Calculated properties

* ScMgB (Cmcm): DFT (r2SCAN) crystal density 2.65 g/cm^3, decomposition energy ΔE_d (compound minus competing phases) 73 meV per atom, energy of cohesion 4.37 eV atom⁻¹, DOS at the Fermi level 0.51 per eV per atom
* NaBaGdWO₆ (F4̄3m, #216): DFT (r2SCAN) net magnetic moment μ 0.70 μB/atom
* PrFe₂B₆ (Immm, #71): DFT-PBE (remark: 4f moments left out) net magnetic moment μ 0.00 μB/atom
* NaLi2Fe3O6 (C2/m): DFT (r2SCAN) crystal density 4.43 g/cm^3, energy of cohesion 4.75 eV atom⁻¹
* CsNbCl₃ (Fd3̄m, #227): r2SCAN+rVV10 largest altermagnetic splitting between spin-up and spin-down bands 0.35 eV, avg. altermagnetic splitting ΔE_avg 0.047 eV, E(lowest non-altermagnetic order) − E(lowest altermagnetic order) 2.4 meV per magnetic atom
* V2(PO4)N (Fdd2): a study of an altermagnet's splitting in HSE06 (with r2SCAN+rVV10's k-mesh correction) (remark: from a coarse k-mesh) mean AM spin splitting at the HSE06 level 0.017 eV
* Sc₂CoSn₆ (Cmmm, #65): DFT (r2SCAN) net magnetic moment μ 0.00 μB/atom
* ZrAsS (P4/nmm, #129): DFT (r2SCAN) calculated E_g 0.00 eV
* Sr(OH)₂·H₂O (Pc, #7): r2SCAN+rVV10 formation energy per atom -1.65 eV atom⁻¹; vs observed: Sr(OH)2(H2O) (Pmc21): formation enthalpy -302.3 kcal/mol (298 K)
* TcRhSi₂ (Pmn2₁, #31): DFT (r2SCAN) crystal density 7.80 g/cm^3, decomposition energy ΔE_d (compound minus competing phases) 117 meV per atom, energy of cohesion 5.83 eV atom⁻¹, DOS at the Fermi level 0.30 per eV per atom
* Bi₂CoO₂F₄ (P1̄, #2): r2SCAN+U crystal density 8.07 g/cm^3, decomposition energy ΔE_d (compound minus competing phases) 2 meV per atom
* Li₉U₂S₈ (R3̄m, #166): DFT (r2SCAN) cell volume per atom 18.9 Å3/atom
* Sn₂AsP (P4/mmm, #123), NSP calculation: DFT (r2SCAN) cell volume per atom 22.6 Å3/atom
* Bi₂B₂O₃Te₃ (R32, #155): r2SCAN+rVV10 formation energy per atom -1.39 eV atom⁻¹
* CaSnSiO5 (P-1): DFT (r2SCAN) rigidity modulus 60 GPa, elastic modulus 154 GPa
* Ta₂NSe₂ (P3̄m1, #164): the learned potential PET-MAD, at its own relaxed structure and not DFT's volume after relaxation with a machine learning potential 17.92 Å3/atom, formation energy from a machine learning potential at its own optimized geometries -1.023 eV atom⁻¹, MLIP energy above competing phases (MLIP-relaxed structures) 61 meV per atom
* Li3Be2O2F3 (P-3m1): DFT (r2SCAN) crystal density 2.86 g/cm^3, decomposition energy ΔE_d (compound minus competing phases) 43 meV per atom, energy of cohesion 5.12 eV atom⁻¹
* Na₇Sb₆S₁₃ (C2/m, #12): r2SCAN+rVV10 formation energy per atom -0.78 eV atom⁻¹
* Li2Si2O5 (Ccc2), ion: Li, by: vacancy: the learned potential PET-MAD (on structures that it relaxed and DFT didn't) activation energy for Li vacancy hopping (machine-learned force field) 0.40 eV
* Li₂RhF₇ (C2/c, #15): hybrid DFT (HSE06) calculated smallest direct band-gap energy E_g,dir 2.03 eV
* K₄CuNiS₄ (P1̄, #2): DFT (r2SCAN) cell volume per atom 25.4 Å3/atom
* Mn₄Co₄N (I4/mmm, #139): DFT (r2SCAN) formation energy per atom -0.16 eV atom⁻¹
* FeNiB₂ (I4₁md, #109): DFT (r2SCAN) maximum atomic magnetic moment μ_max 2.03 μB, magnetization 0.00 T, magnitude of the spin polarisation of the Fermi-level density of states 0.0 %, energy by which FM order is favored over the best competing order -59 meV per magnetic atom
* BaRh₄As₁₂ (Im3̄, #204): DFT (r2SCAN) formation energy per atom -0.57 eV atom⁻¹